Calculated properties

## amorphous ternary oxide containing indium and gallium in a mole ratio of 1 to 2, O atom (neighbours Ga at 1.81 Å (which has 4 O), Ga at 1.89 Å (6 O), In at 2.03 Å (5 O); 2.52 Å from the defect) at an O vacancy (charge 0; the missing O was bonded to 2 In and 2 Ga; nearest metals Ga at 1.8 Å, In at 1.8 Å, Ga at 2.2 Å, In at 2.8 Å and Ga at 3.5 Å)
LAK with a full core hole on r2SCAN geometries results
remark: such values missed their lab check; a learned potential made the glass; includes a lasting rearrangement of the glass
O K-edge XAS onset shift vs. the same atom in the defect-free structure: 0.00 eV
O K-edge XAS spectral centroid relative to that of the same atom in the absence of the defect: -0.07 eV

## amorphous Ga-Zn oxide (Ga:Zn = 1:1), O atom (neighbours Ga at 1.92 Å (which has 4 O), Zn at 2.00 Å (4 O), Zn at 2.01 Å (4 O), Zn at 2.15 Å (4 O); 3.04 Å from the defect) at an O vacancy (charge 0; the missing O was bonded to 2 Ga and 1 Zn; nearest metals Ga at 1.7 Å, Zn at 1.9 Å, Ga at 2.9 Å, Ga at 3.0 Å and Ga at 3.6 Å)
r2SCAN with half a core hole results
remark: such values missed their lab check; a learned potential made the glass; includes a lasting rearrangement of the glass
O K-edge XAS onset shift vs. the same atom in the defect-free structure: 0.96 eV
O K-edge XAS spectral centroid relative to that of the same atom in the absence of the defect: 0.14 eV

## amorphous ternary oxide containing indium and zinc in a mole ratio of 5 to 1, O atom (of a hydroxyl; neighbours In at 2.26 Å (which has 5 O), In at 2.26 Å (6 O), In at 2.30 Å (5 O); H at 1.020 Å; 1.02 Å from the defect) at interstitial H (charge +1; as a hydroxyl; nearest metals In at 2.6 Å, In at 2.6 Å, In at 2.6 Å, In at 2.8 Å and Zn at 2.8 Å)
r2SCAN with a full core hole results
remark: such values missed their lab check; a learned potential made the glass; includes a lasting rearrangement of the glass
O K-edge XAS onset shift vs. the same atom in the defect-free structure: 1.72 eV
O K-edge XAS spectral centroid relative to that of the same atom in the absence of the defect: 1.19 eV